Computed values

Compound	Space group	System	Functional	Result
Ba2LaTaO6	R-3	+1.5% uniaxial strain along [1-100]	BEEF-vdW	elastic strain energy 0.469 meV per atom; applied uniaxial stress (σ > 0 for tension) 1.577 GPa
C13H11Br2N2Sb	Cm	+2% biaxial strain in the (001) plane	r2SCAN	elastic strain energy 0.364 meV per atom; mean in-plane normal stress in the tension-positive convention 0.205 GPa